ordered Mg₀.₅Zn₀.₅O in Pmc2₁, Si on the O site (SiO), ordered alloy, 2a site coordinated by 2 Mg and 2 Zn at an average distance of 1.98 Å by HSE06 -> E_ZPL (hole capture, initial charge +3) 2.46 eV, Franck–Condon relaxation energy on hole trapping by the +3 charge state 1.16 eV, mean phonon energy of the q → q + 1 hole-capture transition with q = +3 50 meV, classical barrier ΔE_b for non-radiative hole capture in the +3 charge state 0.36 eV, peak emission energy E_em for hole capture at charge +3 (if radiative) 1.30 eV, emission linewidth at 300 K for hole capture by the +3 charge state 0.66 eV
InPd₂ in Pnma, single-crystalline, specularity parameter p = 0, average over crystal orientations by r²SCAN + a Boltzmann size-effect model (remark: not checked against measurements; its bulk resistivity comes from a calculation that missed its lab check) -> film resistivity ρ at t = 5 nm, T = 295 K 28.7 μΩ cm, film resistivity ρ at t = 10 nm, T = 295 K 21.4 μΩ cm, film resistivity ρ at t = 20 nm, T = 295 K 17.4 μΩ cm, film resistivity ρ at t = 50 nm, T = 295 K 14.9 μΩ cm
polar orthorhombic (Pca21) Hf0.75Zr0.25O2 with Y on 12.5% of the cation sites and compensating vacancies on 3.12% of the O sites, stress-free, one quasi-random Hf21Zr7Y4O62 cell, uniform polarization reversal with the polar and spacer layers swapping roles by r2SCAN (remark: the same calculation in r2SCAN+rVV10 missed its lab check; real films switch at far lower fields) -> intrinsic E_c from the steepest slope of the path (forward) 8.6 MV/cm, intrinsic coercive field from the maximum slope of the switching path, backward 2.4 MV/cm
gas-phase dissociative ionization e⁻ + CrO2(OH)(OtBu) → CrO2(OtBu)⁺ + OH + 2 e⁻ by ωB97M-V//ωB97X-D3(BJ) (remark: not checked against measurements) -> 0 K thermochemical threshold energy 12.84 eV
4H-SiC, vacancy–As defect pair (VSi–AsSi), kk configuration on Si sites, total magnetic moment 2 μ_B for q = -1 and 1 μ_B for q = -2 by HISS (remark: the spin is unsure; such barriers missed their lab check, and real ones can be far lower) -> Marcus barrier height for electron trapping at the defect with charge -1 0.18 eV
pristine AlN(101̄0), etch step *AlCl + Cl2(g) → *AlCl-Cl + Cl (on 1 Al), where Cl is shared with Al (Cl2 splitting its Cl-Cl bond; once the site has reacted with 1 Cl2), in-plane cell area of 0.93 nm² by r²SCAN+rVV10 (remark: the product is barely a minimum; charges from the smooth valence density) -> Σq_Bader (gas-derived atoms, products adsorbed) -1.63 e
hafnon (HfSiO₄), Ru on the Si site (RuSi) by DD-RSH-CAM (remark: less sure for a partly filled d or f shell) -> double donor level (+2/+1) above E_v 2.11 eV, double donor level (+2/+1) below E_c 6.79 eV, double acceptor level (-1/-2) above E_v 6.28 eV, double acceptor level (-1/-2) below E_c 2.61 eV, triple acceptor level (-2/-3) above E_v 7.21 eV, triple acceptor level (-2/-3) below E_c 1.69 eV
amorphous HfO₂ surface with F at an areal density of 6.7 atoms/nm², C atom (bonded to 3 H and C; 0.6 Å above the adsorbate-free surface's top heavy atom; one of 2 alike) of intact adsorbed AlEt3, coverage 0.84 × 10¹⁴ cm⁻² by r²SCAN ΔSCF on r²SCAN+rVV10 geometries (remark: not checked against measurements; one small patch, and a learned potential made the glass; the surface is metastable, as it has a lower form) -> C 1s binding energy shift relative to C bonded to 3 H and C in gas-phase AlEt3 -0.48 eV, ΔE_i of the C 1s level w.r.t. C bonded to 3 H and C in gaseous AlEt3 0.57 eV, final-state part of the C 1s XPS binding-energy shift relative to C bonded to 3 H and C in isolated AlEt3 -1.05 eV
(010)-oriented β-Ga₂O₃ with a hydroxylated surface, 5.8 terminal and 5.8 bridge-bonded OH per nm², reaction OH* + H2O2 → OOH* + H2O (surface group's replacement), surface supercell of 1.37 nm² by HSE06-D3(BJ)//r²SCAN+rVV10 (remark: not checked against measurements; the path ends above the lowest product, and the step's own rise may be far lower) -> energetic span δE, max(E_j − E_i) with state j after state i, desorption included 1.34 eV
a-InGaO (In:Ga = 1:1), O atom (bonded to 2 In and 1 Ga; 3.09 Å from the defect) at an O vacancy (charge 0; the missing O was bonded to 3 In and 1 Ga; nearest metals Ga at 1.6 Å, In at 2.1 Å, In at 2.6 Å, In at 2.6 Å and Ga at 3.6 Å) by LAK on r²SCAN geometries (remark: such values missed their lab check; a learned potential made the glass) -> ¹⁷O quadrupole coupling C_Q (eQV_zz/h) 4.70 MHz
bare amorphous InGaZnO4, C atom (in C4H12HfN2; bonded to 3 H and N; one of 4 alike) of the adsorbed product of the step Hf(NMe2)3* → Hf(NMe2)2* + NMe2* (earlier: Hf(NMe2)4 dissociates at its bond to NMe2), coverage 0.86 per nm² by HSE06 ΔSCF on r²SCAN+rVV10 geometries (remark: not checked against measurements; one small patch, and a learned potential made the glass; the product may have lower forms) -> C 1s core-level shift (CLS) vs. C bonded to 3 H and N in gas-phase TDMAH, averaged over 8 such atoms 0.21 eV
free-standing (1̄11) slab of monoclinic (P21/c) ZrO₂ with 6 cation layers, Al-doped on Zr sites in a 2×1 cell, 2 Al and 1 O vacancy per 89 Å² cell, bare, dopants in the outermost cation layer by r²SCAN on r²SCAN+rVV10 geometries (remark: not checked against measurements) -> solution energy relative to corundum and monoclinic ZrO₂ 0.697 eV per Al, ΔE_vac(doped) − ΔE_vac(undoped) with ΔE_vac taken as dopant-side face minus far face -0.39 eV